Simulation summary

Calculations on Ag4 Li4 O1 S3 in Imm2, No. 44 with PBE (remark: doubtful: the cell and its end members may not have kept one structure) yield a ΔH_mix relative to LiAgO (I4/mmm) and LiAgS (I4/mmm) of 37.14 meV/atom.